Simulation summary

- Ru at the (221)[1-10] Σ9 STGB of fcc Ir, taking the place of iridium atoms, 4.51 solute atoms per square nanometre: PBEsol + Landauer transport (remark: the same calculation in r2SCAN missed its lab check on pure metals' clean boundaries; may not be converged) specific resistance added to the clean boundary's 0.047 fΩ m², specific resistance 0.657 fΩ m², mean electron reflection probability 56.5 %, Landauer conductance per area 0.8597 ×10¹⁵ S/m²
- O at the Σ3 (112) coherent twin (symmetric tilt about [1-10]) in bcc W, interstitial, 2.71 solute atoms/nm²: PBEsol with spin–orbit coupling + Landauer transport (remark: the same calculation in r2SCAN missed its lab check on pure metals' clean boundaries; may not be converged) specific resistance added to the clean boundary's 0.18 fΩ m², specific resistance 1.37 fΩ m², mean electron reflection probability 51.8 %, Landauer conductance per area 0.3764 ×10¹⁵ S/m²
- Mo impurity in a Σ7 [-111](321) symmetric tilt boundary of FCC Rh, taking the place of rhodium atoms, 3.7 solute atoms per square nanometre: LAK + Landauer transport (remark: the same calculation in r2SCAN missed its lab check on pure metals' clean boundaries; the solute hardly binds there; the solute's site lies off the boundary plane; may not be converged) specific resistance added to the clean boundary's 0.153 fΩ m², specific resistance 0.648 fΩ m², mean electron reflection probability 60.1 %, Landauer conductance per area 0.9278 ×10¹⁵ S/m²
- Co at the Σ3(112)[1-10] symmetric tilt GB in fcc Cu, taking the place of copper atoms, 1.6 solute atoms per square nanometre: LDA + Landauer transport (remark: the same calculation in r2SCAN missed its lab check on pure metals' clean boundaries; the solute hardly binds there; the solute's site lies off the boundary plane; the functionals differ widely on the added resistance; what a magnetic solute adds depends strongly on the functional; may not be converged) specific resistance added to the clean boundary's 0.123 fΩ m², specific resistance 0.224 fΩ m², mean electron reflection probability 20.2 %, Landauer conductance per area 0.9006 ×10¹⁵ S/m²